Calculated properties

A Mo atom (bonded to 5 Cl, and to 2 W of the surface) of intact adsorbed MoCl5 on bare W(110) surface (coverage 0.88 per nm²) was studied in r2SCAN+rVV10 (remark: may be in another magnetic state; at best metastable, as a reacted form is lower), where its shortest bond length Mo-Cl equals 2.39 Å, its longest bond length Mo-Cl equals 2.59 Å, its bond length Mo-W (to the surface) equals 2.63 Å and its height above the adsorbate-free surface's top heavy atom equals 2.2 Å.
A Mo atom (in Cl4Mo; bonded to 4 Cl, and to N of the surface) of the adsorbed product of the step MoCl5 → MoCl4* + Cl* on bare TiN(100) (coverage 0.86 per nm²) was studied in r2SCAN+rVV10 (remark: the product may have lower forms), where its shortest bond length Mo-Cl equals 2.41 Å, its longest bond length Mo-Cl equals 2.44 Å, its bond length Mo-N (to the surface) equals 2.03 Å and its height above the adsorbate-free surface's top heavy atom equals 2.0 Å.